- Tb₂Ti₃Si₄ (No. 92): r2SCAN mean Bader atomic volume of terbium 16.8 Å3, mean Bader atomic volume of titanium 11.6 Å3, mean Bader atomic volume of silicon 23.3 Å3
- Na₂MnTiS₄ (No. 10): r2SCAN mean Bader atomic volume of sodium 8.9 Å3, mean Bader atomic volume of manganese 11.0 Å3, mean Bader atomic volume of titanium 9.2 Å3, mean Bader atomic volume of sulfur 28.0 Å3